PBEsol gives PdCuSn2 in P-3m1 an elastic-constant Debye temperature TD of 248.6 K.
PBE predicts that IrCu in P4/mmm has an elastic-constant Debye temperature TD of 301.4 K.
PBEsol predicts that Al2BSb3 in P3m1 has an elastic-constant Debye temperature TD of 301.4 K.
PBEsol gives NbIr3 in Pm-3m an elastic-constant Debye temperature TD of 460.9 K.
r2SCAN predicts that TaMoC2 in P-6m2 has an elastic-constant Debye temperature TD of 607.8 K.
PBEsol gives NaInSe2 in C2/m an elastic-constant Debye temperature TD of 253.9 K.
PBEsol gives TaMo2 in I4/mmm (on the lattice of WMo2) an elastic-constant Debye temperature TD of 415.6 K.
PET-OMAD-S (machine-learned potential) gives magnesium selenide in Cmc2_1 an elastic-constant Debye temperature TD of 210.5 K.